crystal & symmetry & system & method & remark & energy of substitution [eV] \\
\hline
SrRhPF & P4/nmm & In substituting for Rh, 1 in 8 & MACE-MPA-0 (machine-learned potential) & - & 1.99 \\
IrMnCrSi & F$\bar{4}$3m & Sn$_\text{Si}$, 1-in-8 replacement & r2SCAN+rVV10 & - & 0.68 \\
In$_2$PtMg$_6$ & P31m & Cd$_\text{In}$, 1-in-12 replacement & r2SCAN+SOC & doubtful: it includes the strain energy of another functional's geometry & 0.20 \\
Pt$_4$SSe$_7$ & P3m1 & Sb$_\text{Pt}$ (site 4 of 4), 1-in-12 replacement & r2SCAN+D3(BJ) & - & 0.95 \\
Bi$_3$CuLa$_5$ & P6$_3$/mcm & Ag$_\text{Cu}$, 1-in-4 replacement & GAM & doubtful: it includes the strain energy of another functional's geometry & -0.08 \\
AlHfSr$_2$O$_6$ & Fm$\bar{3}$m & Zr$_\text{Sr}$, 1-in-8 replacement & PET-OMat-S (machine-learned potential) & - & -3.58 \\
AgLa$_2$Si$_3$ & Fmmm & Lu$_\text{La}$ (next to 4 Ag and 8 Si), 1-in-8 replacement & PET-OMat-S (machine-learned potential) & - & 0.70 \\
Zr$_4$Sc & C2/m & Ti$_\text{Zr}$, 1-in-24 replacement & HSE06 & - & 0.21 \\
Sn$_2$GaAu$_2$ & Cmc2$_1$ & Cd$_\text{Ga}$, 1-in-6 replacement & r2SCAN+D3(BJ) & - & 0.37 \\
InKO$_2$ & R$\bar{3}$m & Zn$_\text{In}$, 1-in-7 replacement & HSE06 & doubtful: it includes the strain energy of another functional's geometry & 3.27 \\
L10 IrNb & - & Sb$_\text{Nb}$, 1-in-16 replacement & r2SCAN+SOC & - & 1.16 \\
CdFrCl$_3$ & Pm$\bar{3}$m & Zn$_\text{Cd}$, 1-in-8 replacement & r²SCAN & - & 0.42 \\
Ni$_2$Ti$_3$Si$_4$ & C2/m & Fe$_\text{Ni}$, 1-in-8 replacement & r²SCAN & - & 0.89 \\
NbTi$_3$N & R$\bar{3}$m & vanadium substitutional on Nb, 1-in-7 replacement & r2SCAN+SOC & - & 0.17 \\
V$_{10}$Si$_6$C & P$\bar{3}$1m & W$_\text{V}$ (site 3 of 3), 1-in-20 replacement & r2SCAN+SOC & - & 0.66 \\
tetradymite-type Bi$_2$Se$_2$Te & - & Zn$_\text{Bi}$, 1-in-14 replacement & r2SCAN+D3(BJ) & - & 0.47 \\
Ir$_2$TaZrSi$_2$ & P2$_1$/m & Al$_\text{Si}$ (9-fold site), 1-in-8 replacement & MS0 & doubtful: it includes the strain energy of another functional's geometry & 0.55 \\
Au$_2$MgF$_8$ & C2/m & Cl$_\text{F}$ (site 1 of 3), 1-in-24 replacement & r2SCAN+D3(BJ) & - & 1.69 \\
LiFeW2O8 & C2/c & Ni substituting for Fe, 1 in 4 & r²SCAN & not the ground state; doubtful: two programs disagree under PBEsol & 2.12 \\
Zn$_4$Cd$_3$Se$_7$ & R3 & In$_\text{Cd}$, 1-in-6 replacement & HSE06 & - & 1.39 \\
magnesium nitride & Ia$\bar{3}$ & Pd$_\text{Mg}$, 1-in-24 replacement & r2SCAN+D3(BJ) & - & 4.14 \\
L12 Pd$_3$Ti & Pm$\bar{3}$m & Li$_\text{Ti}$, 1-in-8 replacement & r²SCAN & - & 0.65 \\
BiGaNi$_2$Hf$_2$ & Fdd2 & As$_\text{Bi}$, 1-in-4 replacement & SCAN+rVV10 & doubtful: it includes the strain energy of another functional's geometry & -1.21 \\
vanadium disilicide & P3$_2$12 & Co$_\text{Si}$, 1-in-18 replacement & BEEF-vdW & - & 1.20 \\